DFT results

Task: estimate the RPBE + transition-state theory with a kT/h prefactor result for a regular Si-O bond near the interface of SiO2 on Si(001) (0.7 Å into the amorphous SiO2 from interface 1, total charge 0, reaction: among the atoms of Si-O + H2O, a step that breaks O-H and forms Si-O and O-H) (remark: one path at one site in one model; a more direct path may be much lower; the reactants have a lower arrangement; not checked against measurements).
Answer: log10(k$_{forward}$ [s⁻¹]), ZPE included, at 125 °C 2.3 and log10(k$_{forward}$ [s⁻¹]), ZPE included, at 400 °C 6.9

Q: What does r2SCAN+rVV10 + transition-state theory with a kT/h prefactor give for a Si dangling bond (backed by two C and one N) near the interface of nitrided SiO2 on 4H-SiC(11-20) (0.6 Å into the 4H-SiC from interface 1, total charge 0, reaction: Si-H + HF → Si-F + H2) (remark: one path at one site in one model; not checked against measurements)?
A: The log10(k$_{forward}$ [s⁻¹]), ZPE included, at 125 °C is -0.6 and the log10(k$_{forward}$ [s⁻¹]), ZPE included, at 400 °C is 5.1.

Task: estimate the HSE06 + transition-state theory with a kT/h prefactor result for near-interface oxygen vacancy in a-SiO$_2$/a-InGaZnO$_4$, structural model 2 (0.5 Å into the amorphous InGaZnO4 from interface 1, total charge +1, reaction: H in the O vacancy → the vacancy + H on a nearby anion) (remark: one path at one site in one model; not checked against measurements).
Answer: log10(k$_{forward}$ [s⁻¹]), ZPE included, at 125 °C -13.2, log10(k$_{forward}$ [s⁻¹]), ZPE included, at 400 °C -2.3, log10(k$_{reverse}$ [s⁻¹]) at 125 °C, incl. ZPE -4.5 and log10(k$_{reverse}$ [s⁻¹]) at 400 °C, incl. ZPE 2.8